Calculated properties

Q: What does r²SCAN+rVV10 give for the reaction S-H* + Hf(NMe2)4 → S-Hf(NMe2)3* + HNMe2 (first ligand exchange) on zinc-blende ZnS(110), with one H2S for each top Zn, a third of them split into SH and H (1.22 nm² cell) (remark: the reference surface relaxed to a lower form)?
A: The Hf-S bond length of the newly formed bond in the product is 2.73 Å.